First-principles data

r2SCAN+rVV10 predicts that ordered Hf0.5Zr0.5SeS(10-16) surface in P3m1 has a γ_surf of 0.5 J m-2.
DFT (r2SCAN) gives Ta in Pnma an energy above the lowest-energy combination of other phases of 45 meV per atom and an electronic density of states at the Fermi level N(EF) of 1.18 per eV per atom.
DFT (r2SCAN) gives Sc5Zr2Ta3Os10 in I4/mmm an atomic volume of 16 Å3/atom.
DFT (r2SCAN) predicts that CuAsSe(001) surface in Pbcn has a γ_surf of 0.4 J m-2.
G0W0 with spin-orbit coupling gives Hg3(BF4)AsS in P3m1 a calculated band gap of 3.6 eV.
DFT (r2SCAN) gives SrSiP2(110) surface in I-42d an ionization potential of 4.3 eV.
r2SCAN+rVV10 predicts that the (01-12) surface of In5Te in P-3m1 has a work function φ of 4.1 eV.
r2SCAN+rVV10 gives Li2Cr2O7 in C2/c a bulk modulus B0 of 36 GPa.
DFT (r2SCAN) predicts that La2Ti3O9 (lanthanum titanium oxide) in I23 has a G of 52 GPa and a Young's modulus of elasticity of 128 GPa.
DFT (PBEsol) predicts that Pb4PtIr3O14 (lead platinum iridium oxide) in R-3m has a ΔHf of -1.0 eV atom⁻¹.
DFT (r2SCAN) gives the (100) surface of MnFe6Co in P4/mmm a γ_surf of 2.4 J m-2.
DFT (r2SCAN) gives Ca3TeO6 in R-3 a bulk modulus B0 of 112 GPa.